hexagonal GeSb<sub>4</sub>Te<sub>7</sub> [P-3m1], (0001)-plane biaxial strain: +0.5% by HSE06@PBE (remark: doubtful: the step to a band edge, which was taken from another method's bands, may not hold here) => calculated minimum direct energy gap 0.224 eV
Co<sub>2</sub>RhTa [P4/mmm], (100)-plane biaxial strain: -0.75% by r2SCAN+rVV10 => D(E) averaged from about 0.2 eV below to about 0.2 eV above E<sub>F</sub> 0.660 states/eV per atom, average Fermi velocity 3.487 10⁵ m/s
ordered In<sub>0.5</sub>Al<sub>0.5</sub>N [P3m1], +1.5% [0001] uniaxial strain, lateral dimensions fixed by DFT (PBEsol) => lowest optical phonon frequency at Γ (imaginary shown as negative) 143.0 cm⁻¹
Li2NbAsO6 [R3], +3% uniaxial strain along [0001] by DFT (PBEsol) => average lateral strain -0.152 %
ReMo<sub>3</sub>S<sub>8</sub> [P-6m2], 1 GPa by PBE+D3(BJ) => unit cell dimension a 3.134 Å, unit-cell edge length c 23.70 Å, density ρ 6.016 g cm⁻³, ⟨d<sub>NN</sub>⟩ 2.395 Å, shortest Re–neighbor distance in the first coordination shell 2.394 Å, longest center-to-vertex distance in the Re coordination polyhedron 2.394 Å
Ta<sub>2</sub>Ba<sub>2</sub>O<sub>7</sub> [Fd-3m], same cell size and shape as Sr<sub>2</sub>Ta<sub>2</sub>O<sub>7</sub> by DFT (PBE) => CBM effective mass 0.75 m_e
ThSi [P6<sub>3</sub>/mmc], -3% [0001] uniaxial strain by DFT (PBEsol) => unit cell dimension a 5.052 Å, unit-cell edge length c 5.767 Å, density ρ 6.776 g cm⁻³, ⟨d<sub>NN</sub>⟩ 2.884 Å, shortest Th–neighbor distance in the first coordination shell 2.884 Å, longest center-to-vertex distance in the Th coordination polyhedron 2.917 Å [experiment: unstrained ThSi (Pnma): density 9.03 g/cm³]
Pb2SnS2Te [Immm], -3% biaxial strain in the (001) plane by DFT (LDA) => average volume per atom 25 Å^3/atom
GeSb<sub>2</sub>Se<sub>2</sub>Te<sub>2</sub>, sheet by DFT (LDA) (remark: doubtful) => electron affinity 5.6 eV
AlCuNiTi [P4mm] by WC => net magnetization 0.1 μB/atom
CdTe [P6<sub>3</sub>/mmc] by revTPSS => average Fermi velocity 4.429 10⁵ m/s
TaWC2 [P4/mmm] by DFT (PBE) => D(E) averaged from about 0.4 eV below to about 0.4 eV above E<sub>F</sub> 0.432 states/eV per atom, energy relative to the R-3m ordering 14.17 meV per atom
InTe, sheet by WC (remark: without LO-TO splitting) => highest-frequency Γ mode without LO–TO splitting 212 cm⁻¹
SnHf<sub>5</sub>N<sub>6</sub> [C2/m], (010)-plane biaxial strain: -2.4% by vdW-DF-cx => D(E) averaged from about 0.4 eV below to about 0.4 eV above E<sub>F</sub> 0.297 states/eV per atom
AlGaBN<sub>3</sub> [P6<sub>3</sub>mc] by r2SCAN+D3(BJ) => hole effective mass (harmonic mean over directions) 0.518 m_e
ordered Ga<sub>0.5</sub>Al<sub>0.5</sub> [R-3m], (10-10)-plane biaxial strain: -1.5% by DFT (LDA) (remark: doubtful) => strain energy 0.790 meV per atom
rock-salt BaO [Fm-3m] by PET-OMat-S+D3(BJ) (machine-learned potential) => average volume per atom 22 Å^3/atom
Fe<sub>4</sub>NiMgO<sub>8</sub> [R3m], 6 GPa by PBE+U => maximum site-projected spin moment 4.184 Bohr magnetons
ReTe2 [Pnma] by r2SCAN+D3(BJ) => average volume per atom 25 Å^3/atom
TaTiB<sub>2</sub> [R-3m] by MACE-MPA-0 (machine-learned potential) => average volume per atom 12 Å^3/atom
MnP4 [I4/mmm], started as I4/mmm by DFT (r2SCAN) (remark: not the ground state) => calculated bandgap energy 0.0 eV [experiment: MnP4 (monoclinic 8-layer (8L), C2/c): band gap 0.28 eV (single crystal, thermal gap, twice the resistivity activation energy, resistivity vs temperature)]
CuPt-ordered In<sub>0.5</sub>Al<sub>0.5</sub>P by DFT (PBEsol) => calculated minimum direct energy gap 1.350 eV [experiment: In0.5Al0.5P (alloy, F-43m): smallest direct gap 2.61 eV (film, 6e+17 carriers per cm³, p-type cladding layer in laser structure, photoreflectance)]
ordered AlAs<sub>0.5</sub>P<sub>0.5</sub> [R3m] by PET-OMat-S (machine-learned potential) => average volume per atom 22 Å^3/atom
Ge<sub>2</sub>SiN<sub>4</sub> [P2<sub>1</sub>/m], (001)-plane biaxial strain: -1.5% by DFT (PBEsol) => unit cell dimension a 7.760 Å, b lattice parameter 2.976 Å, unit-cell edge length c 7.949 Å, density ρ 4.739 g cm⁻³, ⟨d<sub>NN</sub>⟩ 1.768 Å, shortest N–neighbor distance in the first coordination shell 1.729 Å